crystal, symmetry, theory, result
Fe2ScCl8, "Cm, monoclinic", r²SCAN+U+rVV10, effective density of valence states at 300 K 7.7e+20 per cm³; distance to the next valence band of its spin 0.80 eV; distance to the valence top of the other spin 0.49 eV
Sr2Mn(PO4)(P2O7), "P2_1/c, monoclinic", r²SCAN+U, effective density of valence states at 300 K 2.2e+20 per cm³; distance to the next valence band of its spin 0.00 eV; distance to the valence top of the other spin 0.41 eV
Ba7Rh(BO3)6, "R-3, rhombohedral", r2SCAN, effective density of valence states at 300 K 5.8e+20 per cm³; distance to the next valence band of its spin 0.16 eV; distance to the valence top of the other spin 0.16 eV
Ba3GdInS6, R-3c, r²SCAN+rVV10, effective density of valence states at 300 K 2.5e+20 per cm³; distance to the next valence band of its spin 0.00 eV; distance to the valence top of the other spin 0.01 eV
RbFePdF6, "P312, trigonal", r²SCAN+U, effective density of valence states at 300 K 1.1e+21 per cm³; distance to the next valence band of its spin 0.00 eV; distance to the valence top of the other spin 0.28 eV
NpSn2F8, "C2/m, monoclinic", r²SCAN+rVV10, effective density of valence states at 300 K 2.2e+20 per cm³; distance to the next valence band of its spin 0.11 eV; distance to the valence top of the other spin 0.78 eV
Na2NpCl6, P42/mnm, r²SCAN+rVV10, effective density of valence states at 300 K 1.5e+21 per cm³; distance to the next valence band of its spin 0.00 eV; distance to the valence top of the other spin 0.83 eV
Ni(H2PO4)2·2H2O, "P2_1/c, monoclinic", r²SCAN+U+rVV10, effective density of valence states at 300 K 3.4e+20 per cm³; distance to the next valence band of its spin 0.07 eV